Simulation summary

[r2SCAN] orthorhombic AlAuCu [Ama2, no. 40]: volume = 14 Å³/atom
[r2SCAN] orthorhombic F8Mg2SrZn [Cmmm, no. 65]: volume = 13 Å³/atom
[r2SCAN] orthorhombic FeKS3Ti [Cmcm, no. 63]: volume = 21 Å³/atom
[r2SCAN] monoclinic LuO8RbSe2 [C2/m, no. 12]: volume = 18 Å³/atom